With DFT (PBE), we obtain for Li₂VSe₂ [No. 23] (remark: doubtful: it includes the strain energy of another functional's geometry) an energy difference ΔE with respect to the P4̄m2 arrangement having 67% dissimilar-atom pairs of -20.61 meV per atom.